Simulation summary

Task: estimate the ωB97X-D3(BJ) result for gaseous Sc(SH) (name: (sulfanyl)scandium) (remark: a ground state's spin is unsure).
Answer: Sc-S internuclear distance 2.356 Å